At the PBEsol (partly with r2SCAN force constants) + T-matrix and Boltzmann transport level, copper in an interstitial position in rutile tin dioxide in P42/mnm, #136 (charge state +2, 1 unpaired electron, free-carrier scattering neglected, defect concentration 1 × 10²⁰ cm⁻³) (remark: the same calculation in r2SCAN missed its lab check on dopants that give free carriers; the defect's scattering is probably a little low; leaves out scattering by the defect's spin or reorientation) shows a lattice thermal conductivity at 300 K (perpendicular to c) of 20.9 W/(m K) and a lattice thermal conductivity at 300 K (along c) of 30.4 W/(m K). According to HSE06 (partly with r2SCAN force constants) + T-matrix and Boltzmann transport, Sr on Zn's site in ZnInGaO4 in R3m (ordered model, neutral, averaged over directions) (remark: the same calculation in r2SCAN missed its lab check; the real, disordered material conducts heat much less well) has a lattice thermal conductivity at 300 K (1e17 defects/cm³) of 24.6 W/(m K), a lattice thermal conductivity at 300 K (1e18 defects/cm³) of 24.4 W/(m K), a lattice thermal conductivity at 300 K (1e19 defects/cm³) of 22.7 W/(m K), a lattice thermal conductivity at 300 K (1e20 defects/cm³) of 16.8 W/(m K) and a lattice thermal conductivity at 300 K (1e21 defects/cm³) of 8.78 W/(m K).